Task: estimate the rMS-RPBEl result for La2Pd4Al3Si (space group P-4m2) (remark: doubtful).
Answer: N(E) within ~0.2 eV of E_F 0.623 states/eV per atom

Task: estimate the HISS result for CuNiO2 (space group I4122) (+2% biaxial strain in the (100) plane).
Answer: N(E) within ~0.2 eV of E_F 0.323 states/eV per atom, E_strain 4.913 meV/atom and average in-plane stress (tensile positive) 4.251 GPa

Task: estimate the WC result for Al₂CoMn (space group P4/mmm).
Answer: N(E) within ~0.2 eV of E_F 0.671 states/eV per atom, mean Fermi speed 2.991 10⁵ m/s, spin polarisation of the electronic states near the Fermi level -65.95 %, maximum local spin moment 1.566 μB, magnetocrystalline anisotropy energy (positive for an easy axis) -0.059 meV/atom and uniaxial magnetocrystalline anisotropy constant K_u (positive for easy axis) -0.789 MJ/m³

Q: What does r2SCAN meta-GGA give for RuSn2 (space group I4/mcm) (-1.6% uniaxial strain along [100])?
A: The N(E) within ~0.2 eV of E_F is 0.569 states/eV per atom, the E_strain is 2.909 meV/atom and the uniaxial stress (+ tensile, − compressive) is -2.933 GPa.

Task: estimate the r2SCAN meta-GGA result for K3MoO4 (space group I-43m).
Answer: N(E) within ~0.2 eV of E_F 0.576 states/eV per atom, spin polarisation of the electronic states near the Fermi level 100 % and maximum local spin moment 0.748 μB

Q: What does HSE06 hybrid DFT give for Ca₂CuP₂Pd (space group P6̄m2) ((0001)-plane biaxial strain: +2%)?
A: The N(E) within ~0.2 eV of E_F is 0.151 states/eV per atom.

Task: estimate the TM result for HfNiRuTi (space group P4mm).
Answer: N(E) within ~0.2 eV of E_F 0.832 states/eV per atom and mean Fermi speed 3.247 10⁵ m/s

Q: What does HLE17 give for CuFO₂ (space group C222₁) ((001)-plane biaxial strain: -1%)?
A: The N(E) within ~0.2 eV of E_F is 0.177 states/eV per atom.

Task: estimate the r2SCAN meta-GGA result for AlCa₅Mg₄ (space group P4/mmm).
Answer: N(E) within ~0.2 eV of E_F 0.686 states/eV per atom

Q: What does r2SCAN meta-GGA give for CCr₂Sc₂Si₂ (space group C2/m)?
A: The N(E) within ~0.2 eV of E_F is 0.343 states/eV per atom.

Q: What does TPSS give for Li₃MnZn₄ (space group P4/mmm) (in the unit cell of MnAg₃Zn₄)?
A: The N(E) within ~0.2 eV of E_F is 0.398 states/eV per atom, the spin polarisation of the electronic states near the Fermi level is -22.56 % and the maximum local spin moment is 2.946 μB.

Task: estimate the SCAN result for Li5Si (space group P-62m).
Answer: N(E) within ~0.2 eV of E_F 0.286 states/eV per atom

Q: What does HSE06 hybrid DFT give for Ge₂Hf₂Ru (space group P4/mbm)?
A: The N(E) within ~0.2 eV of E_F is 0.229 states/eV per atom.

Task: estimate the r2SCAN+rVV10 result for VS2 (space group P-3m1).
Answer: N(E) within ~0.2 eV of E_F 0.737 states/eV per atom and mean Fermi speed 3.063 10⁵ m/s

Q: What does HSE06 hybrid DFT give for AlIn₂P₃ (space group C2/m) ((001)-plane biaxial strain: +0.75%)?
A: The N(E) within ~0.2 eV of E_F is 0.259 states/eV per atom.

Q: What does GFN1-xTB (tight binding) give for ZrSe3 (space group Cmcm) (at 4 GPa)?
A: The N(E) within ~0.2 eV of E_F is 0.456 states/eV per atom.